Computed values

Task: estimate the vdW-DF2 result for Zr4C2SbS in P-6m2.
Answer: DOS within ~0.2 eV of EF 0.390 states/eV per atom

Q: What does WC give for the (11-20) surface of Zr4InC2S in P-6m2 (6.7 Å film)?
A: The DOS within ~0.2 eV of EF is 0.588 states/eV per atom.

Q: What does HSE06 hybrid DFT give for a Hf2Se3(010) slab in #11 (7.3 Å film)?
A: The DOS within ~0.2 eV of EF is 0.248 states/eV per atom.

Q: What does HISS+SOC give for SrAg4 in I4/mmm?
A: The DOS within ~0.2 eV of EF is 0.301 states/eV per atom.

Task: estimate the r²SCAN+rVV10 result for Pt2Ni3B2 in #12.
Answer: DOS within ~0.2 eV of EF 0.452 states/eV per atom

Q: What does HISS give for the (110) surface of Ag5Al4 in I4/mmm (12.3 Å film) (remark: doubtful)?
A: The DOS within ~0.2 eV of EF is 0.205 states/eV per atom.

Task: estimate the AM05 result for a Sc3AuAl2(110) slab in #123 (4.8 Å film).
Answer: DOS within ~0.2 eV of EF 1.166 states/eV per atom

Task: estimate the DFT (PBEsol) result for SrCa5Mg4 in P4/mmm.
Answer: DOS within ~0.2 eV of EF 1.025 states/eV per atom

Q: What does r2SCAN meta-GGA give for a Ti2RhSi2(100) slab in #127 (12.2 Å film)?
A: The DOS within ~0.2 eV of EF is 0.528 states/eV per atom.

Q: What does HSE06 hybrid DFT give for DyAgPb in #186?
A: The DOS within ~0.2 eV of EF is 0.115 states/eV per atom, the electron spin polarization in an energy window around EF is 35.21 % and the maximum site-projected spin moment is 5.056 μB.

Q: What does r2SCAN meta-GGA give for a PtNi2B(001) slab in #63 (10.5 Å film)?
A: The DOS within ~0.2 eV of EF is 0.574 states/eV per atom.

Task: estimate the DFT (PBEsol) result for ScZrSnC in #186.
Answer: DOS within ~0.2 eV of EF 0.265 states/eV per atom

Task: estimate the r2SCAN meta-GGA result for a Mg2Zn3Al2(110) slab in #12 (11.1 Å film).
Answer: DOS within ~0.2 eV of EF 0.330 states/eV per atom

Task: estimate the HISS result for YPo in #225.
Answer: DOS within ~0.2 eV of EF 0.571 states/eV per atom and average Fermi velocity 8.140 10⁵ m/s

Q: What does r²SCAN+D3(BJ)-ATM give for a TiV2(110) slab in #139 (10.7 Å film)?
A: The DOS within ~0.2 eV of EF is 1.512 states/eV per atom.

Task: estimate the r²SCAN+D3(BJ) result for a Hf4CuZn3(110) slab in #123 (6.8 Å film) (remark: doubtful).
Answer: DOS within ~0.2 eV of EF 0.928 states/eV per atom

Q: What does DFT (PBEsol) give for a (110) surface slab of Sr4Ca3 (about 10 Å thick ({110} on the underlying cubic axes), with Y for the outermost Ca)?
A: The DOS within ~0.2 eV of EF is 1.817 states/eV per atom.

Task: estimate the DFT-LDA result for L10 PdCd.
Answer: DOS within ~0.2 eV of EF 0.271 states/eV per atom and average Fermi velocity 10.30 10⁵ m/s

Q: What does r2SCAN meta-GGA give for Sc5RhAu4 in #123?
A: The DOS within ~0.2 eV of EF is 0.635 states/eV per atom.

Task: estimate the DFT (PBEsol) result for TiPdCuIn in #216.
Answer: DOS within ~0.2 eV of EF 0.505 states/eV per atom, average Fermi velocity 3.331 10⁵ m/s, GH 36.31 GPa, Young's modulus (Voigt–Reuss–Hill average) 100.8 GPa, elastic stiffness constant C11 162.6 GPa and elastic stiffness constant C12 143.9 GPa

Task: estimate the DFT (PBEsol) result for the (001) surface of CoPd2 in C2/m (17.8 Å film).
Answer: DOS within ~0.2 eV of EF 0.990 states/eV per atom, electron spin polarization in an energy window around EF -70.61 % and maximum site-projected spin moment 2.069 μB

Task: estimate the DFT (PBEsol) result for scandium sesquitelluride in #15.
Answer: DOS within ~0.2 eV of EF 0.088 states/eV per atom

Q: What does rMS-RPBEl give for a ScTi4Ir5(101) slab in #123 (8.7 Å film) (remark: doubtful)?
A: The DOS within ~0.2 eV of EF is 0.654 states/eV per atom.

Task: estimate the WC result for an ordered YTe0.5Se0.5(110) slab in #99 (8.7 Å film).
Answer: DOS within ~0.2 eV of EF 0.455 states/eV per atom

Q: What does BLYP give for the (101) surface of PuIn in P4/mmm (10.5 Å film)?
A: The DOS within ~0.2 eV of EF is 2.568 states/eV per atom, the electron spin polarization in an energy window around EF is 81.84 % and the maximum site-projected spin moment is 5.596 μB.

Q: What does r2SCAN meta-GGA give for a RuCo2Ni2Al5(11-20) slab in #8 (6.1 Å film)?
A: The DOS within ~0.2 eV of EF is 0.412 states/eV per atom, the electron spin polarization in an energy window around EF is -14.10 % and the maximum site-projected spin moment is 1.346 μB.

Q: What does DFT (PBEsol) give for MoNi2 in I4/mmm?
A: The DOS within ~0.2 eV of EF is 1.023 states/eV per atom, the average Fermi velocity is 3.245 10⁵ m/s, the GH is 107.3 GPa, the Young's modulus (Voigt–Reuss–Hill average) is 281.2 GPa, the elastic stiffness constant C11 is 415.9 GPa and the elastic stiffness constant C12 is 138.9 GPa.

Task: estimate the r²SCAN+D3(BJ) result for the (100) surface of BaMg2PtAu in I4mm (8.7 Å film).
Answer: DOS within ~0.2 eV of EF 0.402 states/eV per atom

Task: estimate the r²SCAN+rVV10 result for a Zr4RuRh(110) slab in #123 (4.6 Å film).
Answer: DOS within ~0.2 eV of EF 1.162 states/eV per atom

Q: What does HSE06 hybrid DFT give for Mo5Ag in C2/m?
A: The DOS within ~0.2 eV of EF is 0.435 states/eV per atom.

Q: What does r2SCAN meta-GGA give for a V5Ru2(100) slab in #12 (9.3 Å film)?
A: The DOS within ~0.2 eV of EF is 0.993 states/eV per atom.

Q: What does r²SCAN+D3(BJ)-ATM give for the (100) surface of Zr2Ag3 in P4/nmm (5.2 Å film)?
A: The DOS within ~0.2 eV of EF is 0.870 states/eV per atom.